[r2SCAN] TlSe-type InGaTe2, S on the Te site (S_{Te}), x_S = 25%: calculated gap between filled and empty levels = 0.000 eV
[LDA] Ge6 In1 Si4 Sn5 (P1, no. 1), mid pair: calculated gap between filled and empty levels = 0.000 eV
[r2SCAN+rVV10] As2 Ga8 P3 Sb3 (P3m1, no. 156), neutral P self-interstitial (P_{i}), 48 atoms/cell: calculated gap between filled and empty levels = 0.000 eV
[r2SCAN+SOC] D019 Ti3Al: calculated gap between filled and empty levels = 0.000 eV
[evGW@r2SCAN] brownmillerite-type Sr2In2O5, P on the O site (P_{O}) (site 1 of 3), 1 out of 20: calculated gap between filled and empty levels = 1.455 eV
[SCAN+rVV10] Ag2 Cr2 S6 Si1 (C2/m, no. 12), P on the S site (P_{S}) (3-fold site), 1 out of 18 (remark: not the ground state): calculated gap between filled and empty levels = 0.334 eV
[r2SCAN+rVV10] FeZrBr6 (C2/m), Te substituting for Br (site 2 of 2), 1 in 24: calculated gap between filled and empty levels = 0.237 eV
[DD-PBE0] Br3 K1 Sr1 (Cmcm, no. 63), Se on the Br site (Se_{Br}) (next to 2 K and 2 Sr), 1 out of 18: calculated gap between filled and empty levels = 3.658 eV, net spin moment of the cell = 1 μB, largest spin moment on one atom = 0.530 μB
[r2SCAN] Cd5 Hg1 Se4 Te2 (P3m1, no. 156): calculated gap between filled and empty levels = 0.128 eV
[evGW@r2SCAN] O2 Si1 (P1, no. 1), Nb on the Si site (Nb_{Si}) (site 2 of 4), x_Nb = 25%: calculated gap between filled and empty levels = 5.151 eV
[r2SCAN] Hg3 Te5 Zn2 (Cm, no. 8), Bi on the Te site (Bi_{Te}) (site 4 of 5), 1 out of 15: calculated gap between filled and empty levels = 0.000 eV
[PBEsol] Co1 O4 S1 (Pnma, no. 62), F on the O site (F_{O}) (3-fold site), 1 out of 32 (remark: not the ground state): calculated gap between filled and empty levels = 0.000 eV